Pd3Pt3Cu2 (space group Immm)
functional: PET-OMat-S (machine-learned potential)
S-wave velocity of the polycrystalline material: 1.975 km/s
θD^el: 271.2 K

W3S8O (space group Cmmm)
functional: HSE
S-wave velocity of the polycrystalline material: 3.335 km/s
θD^el: 372.8 K

HgZn2CdTe4 (space group Pm)
functional: Stillinger-Weber (force field)
S-wave velocity of the polycrystalline material: 1.715 km/s
θD^el: 182.2 K

Zr3TiNb2N6 (space group C2/m)
functional: SevenNet-0 (machine-learned potential)
S-wave velocity of the polycrystalline material: 3.649 km/s
θD^el: 540.7 K

YLuNb2O8 (space group C2)
functional: MACE-MPA-0 (machine-learned potential)
S-wave velocity of the polycrystalline material: 3.093 km/s
θD^el: 443.9 K

ZnHgTi2O6 (space group R3)
functional: GGA-PBEsol
S-wave velocity of the polycrystalline material: 2.273 km/s
θD^el: 343.4 K

Zn4Te3Se (space group Cm)
functional: Stillinger-Weber (force field)
S-wave velocity of the polycrystalline material: 1.549 km/s
θD^el: 159.3 K

LaVO4 (lanthanum orthovanadate) (space group I41/a), started as C2/c
functional: GGA-PBEsol
S-wave velocity of the polycrystalline material: 2.978 km/s
θD^el: 421.6 K

Al2Te4Se (space group I4/m)
functional: GGA-PBEsol
S-wave velocity of the polycrystalline material: 1.965 km/s
θD^el: 209.4 K

Ag2Al2TeSe3 (space group Pm)
functional: PET-MAD-S 1.6 (machine-learned potential)
S-wave velocity of the polycrystalline material: 1.643 km/s
θD^el: 184.9 K

MgIr3 (space group Imm2)
functional: HSEsol
S-wave velocity of the polycrystalline material: 2.929 km/s
θD^el: 403.8 K

BaSrC2O6 (space group Pm)
functional: MACE-MPA-0 (machine-learned potential)
S-wave velocity of the polycrystalline material: 2.271 km/s
θD^el: 305.7 K